Within r2SCAN+rVV10, the ligand transfer F* + Sn(CH3)4 → CH3* + SnF(CH3)3, which hands CH3 to a top Zn atom (originally bonded to 4 F and 1 O) on fluorinated (10-10)-oriented wurtzite ZnO, fluorine areal density 11.9×10¹⁴ cm⁻² (1.34 nm² cell) (remark: the surface is metastable, as it has a lower form) is found to have a C-Zn distance at the transition state (a bond that the reaction forms) of 2.04 Å, a Sn-F distance at the transition state (a bond that the reaction forms) of 2.36 Å, a Sn-C distance at the transition state (a bond that the reaction breaks) of 2.77 Å, a F-Zn distance at the transition state (a bond that the reaction breaks) of 2.23 Å and a lower bound on the transition state's imaginary frequency of 80 cm-1.